Formula	Space group	Method	Volume [Å³/atom]
NbMo3N4	P2/m, #10	WC	10